Simulation summary

Crystal; Symmetry; System; Method; Mean outward displacement of first-shell atoms from the defect site [angstrom]; Largest host-atom relaxation distance [angstrom]
BiSb₃Te₆; Cm; neutral Te-on-Sb antisite (site 2 of 3), cell size N_atoms = 30; PBE+D3(BJ); 0.027; 0.151
AlInNSb; R3m; neutral N vacancy, cell size N_atoms = 28; DFT-PBE; -0.960; 0.960
Ga4C; R-3m; neutral C vacancy (2-fold site), 30-atom cell; DFT-PBE; 0.911; 0.911
Y2PtZn; P4/mmm; neutral Zn vacancy, 32-atom cell; DFT-PBE; -0.007; 0.033
SSeSn; Imma; neutral S-on-Se antisite, cell size N_atoms = 24; DFT (r2SCAN); -0.016; 0.025
Mo₄SSeTe₆; P3m1; neutral S-on-Mo antisite (site 4 of 4), cell size N_atoms = 36; r²SCAN+rVV10; 0.151; 0.336
CSi₅; P6̄m2; neutral Si vacancy (site 4 of 5), cell size N_atoms = 36; DFT (r2SCAN); -0.422; 0.448
N₃Ti₂Zr; P2/m; neutral Ti vacancy (site 3 of 3), cell size N_atoms = 24; DFT-PBEsol; 0.070; 0.103
monoclinic ZrO2; P21/c; neutral Zr vacancy, 24-atom cell; DFT-PBEsol; 0.227; 0.861
ordered Sn₀.₂₅Si₀.₂₅Ge₀.₅; Cm; neutral Si-on-Sn antisite (site 2 of 3), cell size N_atoms = 36; DFT-PBEsol; -0.169; 0.186
ordered Ge₀.₅Si₀.₅S₂; I4̄; neutral Si-on-S antisite, cell size N_atoms = 30; DFT-PBE; -0.141; 0.786
ordered Hf₀.₅Ti₀.₅N; P4/mmm; neutral Ti-on-Hf antisite, cell size N_atoms = 32; DFT-PBE; -0.022; 0.050